We ran r²SCAN+D3(BJ) on a neutral zirconium monovacancy in HfZrN2 (space group Pmmn, No. 59) (supercell size: 32 atoms) and found that its density of states N(E) averaged over approximately EF ± 0.4 eV is 0.257 states/eV per atom.